DFT results

Sc on Hf's site next to W on Hf's site in HfZrO4 [Pc] (polar orthorhombic phase, Hf and Zr in alternate (001) planes, charge 0, spin 1/2, about C1 symmetry) was studied in DD-PBE0 on HSE06 geometries, where its total net spin on hafnium atoms equals 0.01 electrons, its total net spin on oxygen atoms equals 0.21 electrons, its total net spin on scandium atoms equals 0.00 electrons, its total net spin on tungsten atoms equals 0.74 electrons and its total net spin on zirconium atoms equals 0.04 electrons.
A Ta substitutional on Zr next to a Hf substitutional on Zr in monoclinic zirconia [P2₁/c] (defect charge 0, electron spin 1/2, point symmetry ~C1) was studied in DFT-HSE06, where its total net spin on hafnium atoms equals 0.00 electrons, its total net spin on oxygen atoms equals 0.24 electrons, its total net spin on tantalum atoms equals 0.66 electrons and its total net spin on zirconium atoms equals 0.10 electrons.
A Ta substitutional on Hf next to a Sc substitutional on Hf in monoclinic hafnium oxide [P2₁/c] (defect charge -1, electron spin 1/2, point symmetry ~C1) was studied in r2SCAN on HSE06 geometries, where its total net spin on hafnium atoms equals 0.10 electrons, its total net spin on oxygen atoms equals 0.25 electrons, its total net spin on scandium atoms equals 0.00 electrons and its total net spin on tantalum atoms equals 0.64 electrons.
Within r2SCAN on HSE06 geometries, Hf on Y's site next to a vacancy of O in cubic Y2O3 [Ia-3] (charge 0, spin 1/2, on the Y site with 6 O at a mean 2.28 Å, about C1 symmetry) is found to have a total net spin on hafnium atoms of 0.06 electrons, a total net spin on oxygen atoms of 0.35 electrons and a total net spin on yttrium atoms of 0.59 electrons.
A Zr substitutional on La next to a Hf substitutional on La in hexagonal lanthanum oxide [P3̄m1] (+1 charge state, S = 1/2, symmetry close to Cs) was studied in r2SCAN on HSE06 geometries (remark: this charge is never the stable one), where its total net spin on hafnium atoms equals 0.01 electrons, its total net spin on lanthanum atoms equals 0.39 electrons, its total net spin on oxygen atoms equals 0.43 electrons and its total net spin on zirconium atoms equals 0.17 electrons.